Simulation summary

formula & symmetry & functional & result \\
\hline
Al3GaTi2 & R-3m, rhombohedral & PBEsol & volume 15 Å³ per atom \\
LaTaO4 & Cmc21 & HSE06 & calculated smallest direct gap 4.954 eV \\